DFT results

According to r2SCAN+rVV10 on rev-vdW-DF2 geometries, an ordered monolayer of the carboxylic acid C12H24O2 (R-COOH → RCOO* + ½ H2, R = undecyl) on unmodified tungsten (110) (2-molecule cell, 4.04 molecules/nm²) (remark: not checked against measurements; a carboxylate has bent over, and binds through its carbon too) has a reaction energy per molecule (from the uncoated surface and the gas, negative if favourable) of -3.12 eV. At the optB88-vdW on rev-vdW-DF2 geometries level, an ordered monolayer of the phosphonic acid C12H27O3P (R-PO(OH)2 → RPO3* + H2, R = dodecyl) on unmodified nickel (111) (1-molecule cell, 3.85 molecules/nm²) (remark: not checked against measurements) shows a reaction energy per molecule (from the uncoated surface and the gas, negative if favourable) of -1.83 eV. According to optB88-vdW on rev-vdW-DF2 geometries, an ordered monolayer of the phosphonic acid C6H2F5O3P (R-PO(OH)2 → RPO3H* + H*, R = pentafluorophenyl, H* on a surface anion) on bare wurtzite ZnO(10-10) (2.98 molecules per nm², 1 per cell) (remark: not checked against measurements) has a reaction energy per molecule (from the uncoated surface and the gas, negative if favourable) of -3.86 eV. At the r2SCAN+rVV10 on rev-vdW-DF2 geometries level, an ordered monolayer of the carboxylic acid C7H6O2 (R-COOH → RCOO* + H*, R = phenyl, H* on a surface anion) on bare tetragonal SrTiO3(001), TiO2-ended (2-molecule cell, 2.2 molecules/nm²) (remark: not checked against measurements) shows a reaction energy per molecule (from the uncoated surface and the gas, negative if favourable) of -2.73 eV. At the optB88-vdW on rev-vdW-DF2 geometries level, an ordered monolayer of the phosphonic acid C6H7O3P (R-PO(OH)2 → RPO3H* + ½ H2, R = phenyl) on bare θ-TaN(0001), ending in Ta (3.84 molecules per nm², 2 per cell) (remark: not checked against measurements; the uncoated surface has a lower, rebuilt form; not every molecule is bonded to the surface; a ring has leant over, and binds through its carbons; a proton has passed between the heads, so the equation gives their average form) shows a reaction energy per molecule (from the uncoated surface and the gas, negative if favourable) of -3.81 eV. At the BEEF-vdW on rev-vdW-DF2 geometries level, an ordered monolayer of the phosphonic acid C8H19O3P (R-PO(OH)2 → RPO3H* + H*, R = octyl, H* on a surface anion) on clean rutile GeO$_2$(110) slab (2-molecule cell, 3.74 molecules/nm²) (remark: not checked against measurements; sensitive to the slab's thickness; a proton has passed between the heads, so the equation gives their average form) shows a reaction energy per molecule (from the uncoated surface and the gas, negative if favourable) of -2.24 eV. At the optB88-vdW on rev-vdW-DF2 geometries level, an ordered monolayer of the thiol C11H24OS (R-SH → RS* + ½ H2, R = 11-hydroxyundecyl) on unmodified aluminum (111) (1-molecule cell, 3.63 molecules/nm²) (remark: not checked against measurements; a thicker slab binds a little more weakly) shows a reaction energy per molecule (from the uncoated surface and the gas, negative if favourable) of -2.58 eV. At the rev-vdW-DF2 level, an ordered monolayer of the thiol C6H5F9S (R-SH → RS* + ½ H2, R = 1H,1H,2H,2H-perfluorohexyl) on bare Au(111) (3.43 molecules per nm², 1 per cell) (remark: not checked against measurements; without the metal adatoms that real thiolates bind; without the herringbone reconstruction) shows a reaction energy per molecule (from the uncoated surface and the gas, negative if favourable) of -1.02 eV and a reaction energy per area (from the uncoated surface and the gas, negative if favourable) of -3.5 eV/nm².